DFT results

Within PBEsol, lutetium on the europium site (LuEu) in hexagonal EuAu5 [P6/mmm] (1/6 substitution) is found to have a density of states within about 0.4 eV of the Fermi level of 1.362 states/eV per atom, a spin polarisation near the Fermi level of 74.45 %, a net spin moment of the cell of 35.05 μB and a largest spin moment on one atom of 6.818 μB.
Pt substituting for Pd in Y2PdAu3Al4 [P-4m2] (1 in 4) was studied in PBEsol, where its substitution energy equals -0.4 eV.
Within PBEsol, orthorhombic scandium digermanide [Cmcm] (remark: doubtful) is found to have a density of states within about 0.4 eV of the Fermi level of 0.409 states/eV per atom.
the orthorhombic ordered Ba0.5Sr0.5Al(110) surface [Cmcm] (8.8 Å thick) was studied in r2SCAN (remark: doubtful: it includes the strain energy of another functional's geometry), where its surface energy equals 0.7 J/m².